Simulation summary

With DD-PBE0 on r²SCAN+rVV10 geometries, we obtain for perovskite SrTiO3 with 1 Hf for Ti in 4 formula units ((001) film at -3% biaxial strain, space group P4) (remark: not checked against measurements; for one orientation of the dopants) a computed band gap of 3.9 eV.
With r2SCAN, we obtain for calcium-substituted zincblende Al₀.₆₇Sc₀.₃₃N with a cation-site dopant fraction of 12.5% balanced by vacancies at 4.17% of the nitrogen positions (zero external stress, random alloy modelled by one Al₂₆Sc₁₆Ca₆N₄₆ SQS) (remark: the same calculation in HSE06 missed its lab check) a computed band gap (counting any defect levels) of 1.9 eV.
With HSE06 on r²SCAN+rVV10 geometries, we obtain for w-AlN ((0001) film, -2% epitaxial strain) (remark: this method missed its lab check) a computed band gap of 6.0 eV.
With DD-PBE0 on r²SCAN+rVV10 geometries, we obtain for a (111) superlattice composed of the perovskites SrTiO₃ and LaScO₃ (2 + 2 cation layers per period, relaxed at zero stress, P1) (remark: not checked against measurements) a computed band gap of 4.6 eV.